Compound, Symmetry, Case, Theory, Remark, Result
HfW₂TiO₈, Cmmm, +0.5% uniaxial strain along [001], SevenNet-l3i5 (machine-learned potential), doubtful: it relaxed to a cell whose proportions differ from the given one's by over 8%, mean atomic volume 12.0 Å³ per atom
Sb2GaAs3, I-4m2, -, PBEsol, -, theoretical density 5.337 g/cm^3; nearest-neighbor distance averaged over all atoms 2.604 Å; unit-cell edge length a 3.984 Å; c lattice constant 21.09 Å; average distance from the Sb site to its 4 nearest neighbors 2.769 Å
ScGa2AlO6, R3, +3% biaxial strain in the (0001) plane, PBE, -, average of the two in-plane principal stresses (tension taken as positive) 11.64 GPa
MoWP₂Br₂, P-6m2, -, LDA (VWN), -, theoretical energy gap 0.00 eV